Computed values

formula & case & theory & remark & common logarithm of the reaction probability per surface collision from the gas phase at 300 °C, layer blocking not included \\
\hline
dissociation of adsorbed CH3CH2I into adsorbed CH3CHI and H on F-precovered Mo(110) (10.7 F atoms per nm²) & simulation cell of 1.12 nm² in the surface plane & harmonic transition-state theory on RPBE//rev-vdW-DF2 & the layer has a lower arrangement that the search missed; the layer rearranges into a higher form than its reference, and a lower one may exist; any barrier to entering the layer is left out & -17.4 \\
chd* → cyclo[CH2CHCHCHCHCH]* + H* on the (111) facet of Ir precovered with 5.8 CO per square nanometre & 1.03 nm² cell, chd: 1,3-cyclohexadiene & harmonic transition-state theory on RPBE//rev-vdW-DF2 & the layer rearranges into a higher form than its reference, and a lower one may exist; any barrier to entering the layer is left out; may be too fast, as any rise to the separated fragments isn't counted & -17.1 \\
the reaction Ru(dmbd)(CO)3* → Ru(dmbd)(CO)2* + CO* on Ru(10-15) precovered with 5.9 NH per nm² & 1.69 nm² cell, dmbd: 2,3-dimethylbutadiene & harmonic transition-state theory on rev-vdW-DF2 & this method missed its lab check on clean surfaces' barriers; the barrier may be far too high, as the path may not begin at the reactant's lowest pose; the layer rearranges into a higher form than its reference, and a lower one may exist; the search may have missed a lower arrangement of the layer; the barrier may be far too high, as the top wasn't joined to the reactant; no saddle, as the path falls straight to the products; may be too fast, as any rise to the separated fragments isn't counted & 0.0 \\
SiH4* → SiH3* + H*, Rh(111), 2.5 Me-amd nm⁻² precoverage & 1.57 nm² cell, Me-amd: N,N'-dimethylacetamidinate & harmonic transition-state theory on r²SCAN+rVV10//rev-vdW-DF2 & the same calculation in rev-vdW-DF2 missed its lab check on clean surfaces' barriers; the path may rise further; only an estimate, as no saddle converged; the slab's lower magnetic state isn't used & -1.4 \\